formula & symmetry & system & method & average carrier speed at the Fermi level [×10⁵ m/s] \\
\hline
AlB2-type YB$_{2}$ & - & geometry optimized at the r²SCAN level & DFT (r2SCAN) & 6.76 \\
In$_{2}$Au & Fm$\bar{3}$m & geometry optimized at the r²SCAN level & LAK & 13.4 \\
GaAuHf & P$\bar{6}$m2 & geometry optimized at the r²SCAN level & DFT (PBEsol) & 4.51 \\
Pd5Pb3 & C2/c & r2SCAN structure, axes c < b < a & DFT (PBEsol) & 3.85 \\
Ir$_{2}$LaGe$_{2}$ & P4/nmm & geometry optimized at the r²SCAN level & DFT (PBEsol) & 4.51 \\
Ga$_{2}$SrH$_{2}$ & P$\bar{3}$m1 & geometry optimized at the r²SCAN level & DFT (PBEsol) & 6.06 \\
Tl$_{5}$Ca$_{3}$ & Cmcm & after r2SCAN structural relaxation, unit cell with b < a < c & hybrid DFT (HSE06) & 6.61 \\
CdPtCa & Pnma & after r2SCAN structural relaxation, unit cell with b < a < c & r²SCAN + SOC & 6.61 \\
Pt$_{2}$MgCa$_{2}$ & Immm & relaxed using the r2SCAN functional, a the shortest axis and c the longest & r²SCAN + SOC & 6.81 \\
purple plague (Al$_{2}$Au) & Fm$\bar{3}$m & geometry optimized at the r²SCAN level & r²SCAN + SOC & 11.5 \\
Ni3Te2 & P21/m & r2SCAN structure, axes b < a < c & LAK & 3.35 \\
Pb$_{5}$Sc$_{6}$ & Ibam & r2SCAN-relaxed structure, c < a < b & DFT (r2SCAN) & 2.26 \\
Mg2Ru5B4 & Pbam & r2SCAN structure, axes c < a < b & r²SCAN + SOC & 3.49 \\
Pd$_{6}$Ca$_{5}$Ge$_{6}$ & Im$\bar{3}$m & geometry optimized at the r²SCAN level & r²SCAN + SOC & 6.58 \\
WNiP & P-62m & r2SCAN structure & LAK & 2.69 \\
MAX-phase GaMo$_{2}$C & - & geometry optimized at the r²SCAN level & LAK & 5.16 \\